Computed values

stannite Ag2ZnSnTe4, -3% uniaxial deformation along [001] by PBEsol => mean atomic volume 30.9 Å^3/atom
Y2Sc2InGa2N7 [Imm2], -1% biaxial strain in the (010) plane by MACE-MPA-0 (machine-learned potential) => mean atomic volume 12.1 Å^3/atom
CdMg3S4 [P3m1] by PET-MAD-S 1.6 (machine-learned potential) => mean atomic volume 23.4 Å^3/atom
tetragonal Ba1 Hf2 O6 Pb1 [P4/mmm], under 2.5 GPa by r2SCAN+rVV10 => mean atomic volume 14.0 Å^3/atom